DFT results

According to r2SCAN, the (0001) C40 NbSi2 surface [P6_422] (8.8 Å thick film) has a work function Φ of 4.00 eV. In experiments on NbSi2 (P6222), the work function is 4.18 eV (298 K).

According to LDA, the (001) CrB-type NiB surface (10.4 Å thick film) has a work function Φ of 5.43 eV.

At the r2SCAN level, the (010) TiGeSi surface [P2_1/c] (9.8 Å thick film) shows a work function Φ of 4.02 eV.

At the PBEsol level, the (010) ordered ThSi0.5Ge0.5 surface [Pmc2_1] (5.9 Å thick film) shows a work function Φ of 3.27 eV.

According to PBEsol, the (10-10) Au2CuSn3 surface [P-3m1] (11.1 Å thick film) has a work function Φ of 4.39 eV.

At the rev-vdW-DF2 level, a sheet of HfTaS2Te2 [P2/m] (2 layers) shows a work function Φ of 4.79 eV.

At the PBE level, the (10-10) hcp Pd surface (4.8 Å thick film) shows a work function Φ of 5.24 eV. Measurements on Pd (Fm-3m) find a work function of 5.1 eV (clean surface in vacuum).

According to r2SCAN, a 2D sheet of ordered Zr0.5Ti0.5Te1.25Se0.75 has a work function Φ of 5.04 eV.

According to PBE, the (010) surface of PdCuSn2 [Pnnm] (7.0 Å film) has a work function Φ of 4.06 eV.

At the vdW-DF-cx level, a (100) slab of GaSb (roughly 11 Å in thickness, outermost Sb sites occupied by Bi) shows a work function Φ of 3.80 eV.

At the PBEsol+D3(BJ) level, the (0001) 4H-Cu surface (14.5 Å thick film) (remark: doubtful: the k-mesh, or the interpolation on it, may be too coarse) shows a work function Φ of 4.97 eV. Experimentally, Cu (Fm-3m) has a work function of 4.65 eV (clean metal electrode).

According to PBE, the (11-20) ZnHfSb2 surface [R3m] (6.8 Å thick film) has a work function Φ of 4.65 eV.

According to r2SCAN, the (110) CsCl-type RhAl surface (4.2 Å thick film) has a work function Φ of 4.84 eV.

At the LDA level, a 2D sheet of VOCl [Pmmn] (number of layers: 1) shows a work function Φ of 5.31 eV.

At the PBEsol level, the point defect V_{Sb}^{×} (3-fold site) in a sheet of Sb2STe2 (supercell of 35 atoms) (remark: doubtful) shows a work function Φ of 5.79 eV.

According to PBE, the (0001) trigonal Te surface (8.0 Å thick film) has a work function Φ of 4.64 eV. In the lab, Te (P3121) shows a work function of 4.7 eV (contact potential).

According to PBE, the (110) MnFeB8 surface [P2/m] (5.0 Å thick film) has a work function Φ of 5.06 eV.

According to PBEsol, the (110) CaB6 surface [Pm-3m] (14.7 Å thick film) has a work function Φ of 5.09 eV. When CaB6 (Pm-3m) is measured, the work function is 2.9 eV (thermionic).

According to PW91, the (010) ordered Zr0.5Ti0.5Si surface [Pmn2_1] (13.5 Å thick film) has a work function Φ of 2.72 eV.

At the PBEsol level, the (100) PtNiGe2 surface [Pmn2_1] (5.4 Å thick film) shows a work function Φ of 4.64 eV.

According to RPBE, the (010) ordered Co2Hf0.5Zr0.5Si2 surface [C2/m] (3.7 Å thick film) has a work function Φ of 4.29 eV.

According to PBEsol, the (110) surface of Co [Fm-3m] (8.6 Å film) has a work function Φ of 4.55 eV. In the lab, Co (fcc, Fm-3m) shows a work function of 5 eV.

According to r2SCAN+rVV10, the (100) LaNi2B2C surface [I4/mmm] (7.6 Å thick film) has a work function Φ of 3.83 eV.

According to PBEsol, the (100) SnSb surface [I-4m2] (8.9 Å thick film) has a work function Φ of 4.37 eV.